Compound  Space group  Functional  Remark  Zr2S–Zr2Se mixing energy (P63/mmc endmembers as reference) [meV atom⁻¹]
ordered Zr2Se0.5S0.5  C2/m  GFN1-xTB (tight binding)  doubtful: it includes the strain energy of another functional's geometry  -10.69